Ir3PtGe4 (Pm, monoclinic), Sb replacing Ge (Sb_Ge) (next to 4 Ir and 2 Pt), 1 in 16 | PBEsol | substitution energy 0.41 eV
NbVC (P3m1, trigonal), P replacing C (P_C) (next to 6 V), 1 in 12 | PET-MAD-S 1.6 (machine-learned potential) | substitution energy 0.71 eV
Ti5Te4 (I4/m, tetragonal), S replacing Te (S_Te), 1 in 12 | PBEsol | substitution energy -1.17 eV
Ga6TeSe2S3 (P3m1, trigonal), Hg replacing Ga (Hg_Ga) (site 3 of 6), 1 in 18 | MACE-MPA-0+D3(BJ) (machine-learned potential) | substitution energy 1.05 eV
La3AlN (R-3m, rhombohedral), As replacing N (As_N), 1 in 7 | optPBE-vdW (remark: doubtful: it includes the strain energy of another functional's geometry) | substitution energy 2.50 eV
Mg2YPt9 (P4/mmm), Cd substituting for Mg, 1 in 4 | OFR2 (remark: doubtful: it includes the strain energy of another functional's geometry) | substitution energy 1.56 eV
Ti3Ir2In3 (P-62m), Mo substituting for Ti, 1 in 9 | SOGGA (remark: doubtful: it includes the strain energy of another functional's geometry) | substitution energy 1.63 eV
ordered AlP0.375As0.25Sb0.375 (Cm, monoclinic), Si replacing As (Si_As) (site 1 of 2), 1 in 4 | PBEsol | substitution energy 1.63 eV
La2BiO2 (I4/mmm), Se substituting for O, 1 in 10 | r²SCAN (remark: doubtful) | substitution energy 5.34 eV
Pd3Bi (Pmma, orthorhombic), Si replacing Bi (Si_Bi) (site 2 of 2), 1 in 8 | r2SCAN+D3(BJ) | substitution energy -0.30 eV
L10 manganese aluminum, Ag replacing Mn (Ag_Mn), 1 in 16 | PBEsol | substitution energy 0.69 eV
MoSTe, Sb replacing Mo (Sb_Mo) (8-fold site) in a sheet, 1 in 12 | r²SCAN | substitution energy 4.63 eV
Ag2TlAlS4 (I-4, tetragonal), Hg replacing Ag (Hg_Ag) (site 1 of 2), 1 in 8 | PBEsol | substitution energy 0.48 eV
Hg3Zn2Te5 (Cm), Cu substituting for Zn, 1 in 6 | HSE06 | substitution energy 1.29 eV
Al4Zr2C5 (R-3m), Na substituting for Zr, 1 in 6 | optPBE-vdW (remark: doubtful: it includes the strain energy of another functional's geometry) | substitution energy 5.90 eV
rutile-type iridium oxide, Pb replacing Ir (Pb_Ir), 1 in 8 | LDA (remark: doubtful: it includes the strain energy of another functional's geometry) | substitution energy 0.90 eV
NaGaSi (P-3m1, trigonal), Mg replacing Na (Mg_Na), 1 in 18 | PBEsol | substitution energy 0.71 eV
Zr3NbTe8 (R-3m), Ta substituting for Nb, 1 in 4 | rev-vdW-DF2 (remark: doubtful: it includes the strain energy of another functional's geometry) | substitution energy 0.26 eV
Sn2GeSi2 (C2/m), As substituting for Ge, 1 in 6 | MACE-MPA-0 (machine-learned potential) | substitution energy -0.17 eV
HfSn2Pt2S10 (P3m1, trigonal), Al replacing Sn (Al_Sn) (site 1 of 2), 1 in 6 | optB88-vdW (remark: doubtful: it includes the strain energy of another functional's geometry) | substitution energy -1.64 eV
CsCl-type PdAl, Li replacing Al (Li_Al), 1 in 16 | r²SCAN (remark: doubtful) | substitution energy 0.00 eV
LaCo5P3 (Cmcm), As substituting for P (6-fold site), 1 in 12 | r²SCAN | substitution energy 0.80 eV
TiTaCo2Al4 (P4mm, tetragonal), Hf replacing Ta (Hf_Ta), 1 in 4 | r²SCAN | substitution energy -0.30 eV
D019 Ti3Sn, Ir replacing Sn (Ir_Sn), 1 in 6 | vdW-DF3-opt2 (remark: doubtful: it includes the strain energy of another functional's geometry) | substitution energy 0.03 eV